Calculated properties

- thortveitite-type In2Ge2O7 [C2/m, monoclinic], +2.4% [001] uniaxial strain: PBE+D3 electron band mass 0.23 m_0
- intermetallic MgAg4Cd2Sn [R-3m, rhombohedral], -1.5% strain along [0001], no Poisson relaxation: DFT-PBE electronic DOS in a window of about ±0.2 eV centered on the Fermi energy 0.267 states/eV per atom, elastic strain energy 1.810 meV atom⁻¹, uniaxial normal stress (compression negative) -1.608 GPa
- ZrAs (zirconium arsenide) [F-43m, cubic]: DFT-r2SCAN (remark: doubtful: it includes the strain energy of another functional's geometry) formation energy -0.7 eV/atom
- HfZr2TiO8 (hafnium zirconium titanium oxide) [P-4m2, tetragonal], under 16 GPa: DFT-HSE06 theoretical direct gap Eg,dir 3.960 eV
- Zn2SSe [P3m1, trigonal]: DFT (LDA) volume 21 Å³/atom
- ZnS (zinc sulfide) [P42/mnm, tetragonal]: PET-OMat-S (machine-learned potential) C44 24.97 GPa, VRH Poisson's ratio 0.309; vs experiment: ZnS (phase not stated): Poisson's ratio = 0.29
- PtPdSe2S2 [P21, monoclinic]: DFT-r2SCAN (remark: doubtful: the gap is so narrow that the bands may be inverted) mh* (harmonic average over directions) 0.617 m_0
- CoRuAl2 [P4/mmm], -3% uniaxial strain along [001]: DFT-r2SCAN electronic DOS in a window of about ±0.2 eV centered on the Fermi energy 0.520 states/eV per atom, average electron speed at the Fermi level 4.172 10⁵ m/s
- AlP (aluminum phosphide) [P-6m2, hexagonal]: rev-vdW-DF2 B0 51 GPa; vs experiment: AlP (F-43m): bulk modulus = 95 GPa
- Sc3BN4 [Pm, monoclinic]: MACE-MPA-0 (machine-learned potential) (remark: doubtful: it relaxed to a cell whose proportions differ from the given one's by over 8%) volume 13 Å³/atom
- MgIrSb2 (magnesium iridium antimonide) [R3m, rhombohedral]: DFT-PBE electronic DOS in a window of about ±0.2 eV centered on the Fermi energy 0.589 states/eV per atom, average electron speed at the Fermi level 5.166 10⁵ m/s
- TaCrN2 (tantalum chromium nitride) [Pmm2, orthorhombic]: PET-OMat-S (machine-learned potential) B0 282 GPa